Computed values

compound, symmetry, case, theory, result
monoclinic hafnium dioxide, "P21/c, #14", (Si(Hf) + Ca(Hf)) complex, HSE06, metastable transition level above valence band (-1/-2) 1.34 eV; metastable transition level below conduction band (-1/-2) 4.34 eV
monoclinic ZrO2, P21/c, Ge on Zr's site next to Y on Zr's site, HSE06, metastable transition level above valence band (-1/-2) 4.26 eV; metastable transition level below conduction band (-1/-2) 0.94 eV; metastable transition level above valence band (-2/-3) 3.67 eV; metastable transition level below conduction band (-2/-3) 1.54 eV